Calculated properties

| Crystal | Space group | Functional | Result |
|---|---|---|---|
| NaZnBi | P4/nmm | PBE | density 6.13 g/cm³; energy above competing phases 8 meV/atom; cohesive energy 1.78 eV/atom; states at Fermi level 0.18 per eV per atom |
| LaFe2P2 | I4/mmm | r²SCAN | density 6.14 g/cm³; energy above competing phases 7 meV/atom; cohesive energy 4.92 eV/atom; states at Fermi level 0.43 per eV per atom |
| PbSnO2 | Pmma | r2SCAN+rVV10 | density 7.93 g/cm³; energy above competing phases 99 meV/atom; cohesive energy 4.43 eV/atom |
| HfZr2Te3S2 | R-3m | r²SCAN | density 6.30 g/cm³; energy above competing phases 45 meV/atom; cohesive energy 5.15 eV/atom; states at Fermi level 0.22 per eV per atom |